formula; symmetry; case; method; remark; result
NH4CsF2; #62; p-type conduction; r2SCAN + SOC; The holes are so heavy that they may hop rather than move in bands, which the calculation assumes; "maximum power factor divided by relaxation time at 300 K 6.7 ×10¹⁰ W/(m K² s); maximum power factor divided by relaxation time at 600 K 8.8 ×10¹⁰ W/(m K² s); maximum power factor divided by relaxation time at 900 K 8.5 ×10¹⁰ W/(m K² s)"
ordered Hg0.8Cd0.2S; #156; p-type conduction; r2SCAN + SOC; The undoped crystal's own electrons and holes change the coefficient by 10 μV/K or more up to 10¹⁹ per cm³ at 300 K, up to 10²⁰ at 600 K and up to 10²⁰ at 900 K, and the second set's often at heavier doping and lower temperature too. Those values, of which some even have their sign reversed, hang on the gap, and on giving electrons and holes the same relaxation time. r2SCAN usually makes a gap too narrow; "peak thermoelectric power factor per relaxation time at 300 K for a thermopower magnitude of 100 μV/K or more 3.6 ×10¹⁰ W/(m K² s); peak thermoelectric power factor per relaxation time at 600 K for a thermopower magnitude of 100 μV/K or more 15 ×10¹⁰ W/(m K² s)"
Y2Ge2O7; P43212; holes; HSE06 + SOC; The holes are so heavy that they may hop rather than move in bands, which the calculation assumes; maximum power factor divided by relaxation time at 900 K 8.9 ×10¹⁰ W/(m K² s)
PbBi4Te7 (lead bismuth telluride); #164; CB electrons; HSE06 + SOC; -; peak thermoelectric power factor per relaxation time at 600 K for a thermopower magnitude of 100 μV/K or more 6.3 ×10¹⁰ W/(m K² s)